{"compound": "Ti-doped tetragonal Hf0.5Zr0.5O2 (P42/nmc) with 6.25% of the cation sites substituted", "system": "clamped to the polar phase's (111) plane at 0% biaxial strain, in its own lowest orientation, one quasi-random Hf15Zr15Ti2O64 cell", "method": "LDA", "remark": "the same calculation in r2SCAN+rVV10 missed its lab check", "direction-averaged clamped-strain static permittivity": 56.1, "clamped static out-of-plane κ for a fourfold axis about 55° to the film normal": 37.3, "lowest principal low-frequency permittivity at constant strain, electronic plus ionic": 19.7, "intermediate principal value of the clamped static dielectric tensor": 43.9, "highest principal static relative permittivity at constant strain": 104.7}
{"compound": "perovskite SrTiO3 with 1 La for Sr and 1 Al for Ti in 4 formula units", "system": "lowest arrangement found, (110) film at -2% biaxial strain, space group Pm, pseudocubic axes a ≤ b, single domain at 0 K and fixed strain", "method": "LDA", "remark": "the same calculation in r2SCAN+rVV10 missed its lab check; for one orientation of the dopants; the cell is polar, so this may be a frozen ferroelectric's response; omits the quantum motion that keeps real SrTiO3 non-polar", "orientationally averaged static dielectric constant": 59.3, "static εr perpendicular to the film surface": 61.4, "static dielectric constant ε0 in the a direction": 69.3, "static dielectric constant along b": 69.3, "static dielectric constant along c": 39.4}
{"compound": "SrTiO3 (perovskite, 4 f.u.) with Al-for-Ti substitution (×1) and interstitial H (×1)", "system": "lowest arrangement found, stress-free, space group P1, pseudocubic axes a ≤ b ≤ c, single domain at 0 K and fixed strain", "method": "r²SCAN+rVV10 with PBEsol's Born charges and ε∞", "remark": "this method missed its lab check; a very soft mode makes the permittivity uncertain along one axis; the cell is polar, so this may be a frozen ferroelectric's response; omits the quantum motion that keeps real SrTiO3 non-polar", "orientationally averaged static dielectric constant": 165, "static dielectric constant ε0 in the a direction": 47.7, "static dielectric constant along b": 381, "static dielectric constant along c": 66.3}
{"compound": "Sr3Ti2O7 in the Ruddlesden-Popper structure", "system": "(001) film clamped to the lattice of SrRuO3, space group I4/mmm, the ideal Ruddlesden-Popper cell's axes a ≤ b, single domain at 0 K and fixed strain", "method": "r²SCAN+rVV10 with PBEsol's Born charges and ε∞", "remark": "this method missed its lab check", "orientationally averaged static dielectric constant": 162, "static εr perpendicular to the film surface": 26.8, "static dielectric constant ε0 in the a direction": 229, "static dielectric constant along b": 229, "static dielectric constant along c": 26.8}
{"compound": "polar orthorhombic (Pca21) ZrO2 with Si on 6.25% of the cation sites, with the dopants filling adjacent cation planes in turn, normal to the polar phase's b axis", "system": "stress-free, Zr30Si2O64 cell", "method": "LDA", "direction-averaged clamped-strain static permittivity": 27.7, "κ along the long axis a (static, fixed strain)": 20.9, "ε22^S (static)": 27.8, "static dielectric constant parallel to the polarization axis c at constant strain": 34.3}
{"compound": "Y/Nb-substituted SrTiO3 in the perovskite structure (1 Ti-site Y and 1 Ti-site Nb per 8 f.u.)", "system": "lowest arrangement found, stress-free, space group P1, pseudocubic axes a ≤ b ≤ c, single domain at 0 K and fixed strain", "method": "PBEsol", "remark": "the same calculation in r2SCAN+rVV10 missed its lab check; the cell is polar, so this may be a frozen ferroelectric's response; omits the quantum motion that keeps real SrTiO3 non-polar", "orientationally averaged static dielectric constant": 53.2, "static dielectric constant ε0 in the a direction": 58.4, "static dielectric constant along b": 56.2, "static dielectric constant along c": 44.9}
{"compound": "polar orthorhombic HfO2 (S.G. 29, Pca21), 1.56% O site vacancies, uncompensated", "system": "(001) film at 0% biaxial strain, Hf32O63 cell", "method": "r²SCAN+rVV10", "remark": "not checked against measurements", "direction-averaged clamped-strain static permittivity": 21.0, "static dielectric constant normal to the film at fixed strain": 21.4, "tr(ε∞)/3": 4.90, "κ along the long axis a (static, fixed strain)": 18.8, "ε22^S (static)": 22.8, "static dielectric constant parallel to the polarization axis c at constant strain": 21.4}
{"compound": "polar orthorhombic (Pca2_1) ZrO2, Al on 6.25% of cation sites, Si on 3.12% of cation sites, compensating O vacancies on 1.56% of O sites", "system": "stress-free, one quasi-random Zr29Al2SiO63 cell", "method": "r²SCAN+rVV10", "remark": "the polar phase is strongly distorted", "direction-averaged clamped-strain static permittivity": 30.6, "κ along the long axis a (static, fixed strain)": 20.3, "ε22^S (static)": 29.5, "static dielectric constant parallel to the polarization axis c at constant strain": 41.9}